First-principles data

gaseous AsH2(OSiMe3) (name: (trimethylsiloxy)arsine) was studied in binary-encounter-Bethe (BEB) theory on Hartree-Fock orbitals with an ωB97M-V threshold (remark: not checked against measurements), where its total electron ionization cross section at 10 eV equals 0.0427 Å², its total electron ionization cross section at 12 eV equals 0.513 Å², its total electron ionization cross section at 15 eV equals 1.92 Å², its total electron ionization cross section at 20 eV equals 5.94 Å², its total electron ionization cross section at 30 eV equals 11.7 Å² and its total electron ionization cross section at 50 eV equals 16.3 Å². the insertion reaction PtCl2(CO)2 + SiF2 → Pt(SiClF2)Cl(CO)2 in the gas phase was studied in CCSD(T)//ωB97X-D3(BJ) (remark: the same calculation in ωB97M-V missed its lab check on activation energies; a lower saddle may exist; its basis overbinds saddles with such heavy atoms, so the barrier is probably too low), where its Δ‡H at 298 K (singlet PES, referenced to separated reactants) equals -5.0 kJ mol⁻¹. Within ωB97M-V//ωB97X-D3(BJ), the gas-phase dissociation PFCl⁻ → PF + Cl⁻ (remark: not checked against measurements) is found to have an energy of dissociation at 0 K of 1.23 eV. Within HSE06-D3(BJ)//r2SCAN+rVV10, the reaction SiH2Cl2(g) → SiH2Cl* + Cl* (dissociative adsorption; the two halves go to the two atoms of one dimer) at whichever two nearby dimer atoms give the lowest path (bare Si and bare Si) on clean strained Si(001)-(2×1), ε∥ = −1.5% (surface cell area 2.29 nm²) (remark: r2SCAN+rVV10 missed its lab check on barriers) is found to have an activation energy with respect to the adsorbed reactant of 0.09 eV, an apparent barrier referenced to separated reactants of -0.52 eV, a reverse activation energy of 1.96 eV and an Ea,overall (largest energy increase from any state to a later one) of 0.09 eV. interstitial fluorine at an asymmetric 70° grain boundary in hexagonal close-packed ruthenium, boundary planes (10 -6 -4 1)/(8 -6 -2 -9) (number 42 of 79 candidate sites, most stable first, ranked by a machine-learned force field, solute areal density 0.99 nm⁻²) was studied in PBEsol + Landauer transport (remark: the same calculation in r2SCAN missed its lab check on pure metals' clean boundaries; it moved off that site as it relaxed), where its added area-specific resistance vs. the undoped boundary equals 0.152 fΩ m², its Sharvin-corrected specific resistance equals 0.914 fΩ m², its average electron reflection coefficient, incident from the (10 -6 -4 1) grain equals 56.3 %, its average electron reflection coefficient, incident from the (8 -6 -2 -9) grain equals 61.6 % and its Landauer conductance per unit cross-sectional area equals 0.6448 ×10¹⁵ S/m². the gas-phase protolysis WCl6 + CH3OH → W(CH3O)Cl5 + HCl was studied in transition-state theory with Eckart tunneling on r2SCAN-D4//ωB97X-D3(BJ) (ωB97X-V for some structures) (remark: the same calculation in ωB97M-V missed its lab check on rates; part of the path wasn't followed, so the barrier may be higher), where its log₁₀[k∞(100 °C)/(cm³ molec⁻¹ s⁻¹)] equals -22.2, its log₁₀[k∞(200 °C)/(cm³ molec⁻¹ s⁻¹)] equals -20.3, its log₁₀[k∞(300 °C)/(cm³ molec⁻¹ s⁻¹)] equals -19.1 and its log₁₀[k∞(400 °C)/(cm³ molec⁻¹ s⁻¹)] equals -18.2. the reaction N2* → 2 N* on Mo(111) was studied in RPBE//rev-vdW-DF2, where its Ea from the adsorbed reactant equals 0.18 eV and its apparent activation energy relative to the gas-phase reactant equals -0.25 eV. the fourth transition state in the aqueous cleavage of the Si-N bond of Si(NH2)3-NHSiH3 (a cluster model of silicon nitride) by water (helped by H2PO4⁻) (3 further explicit waters, etchant at 1 mol/L, associative path; at this point: Si-N breaks) was studied in ωB97M-V/SMD//B3LYP-D4, where its Wiberg bond order between the central Si and the leaving N equals 0.08, its IAO partial charge of the central Si equals 1.80 e and its q_IAO(leaving N) equals -1.01 e.